{"formula": "polar o-ZrO2 co-doped on the cation sublattice with La (3.12%) and V (3.12%)", "case": "zero external stress, random alloy modelled by one Zr30LaVO64 SQS", "xc": "HSE", "remark": "not checked against measurements", "⟨ε_∞⟩": 4.71}